According to r²SCAN+SOC, SrMg6Ge2 in P4/mmm has a density of states within about 0.4 eV of the Fermi level of 0.305 states/eV per atom.

According to DFT (r2SCAN), V6WGe in Amm2 has a density of states within about 0.4 eV of the Fermi level of 0.980 states/eV per atom.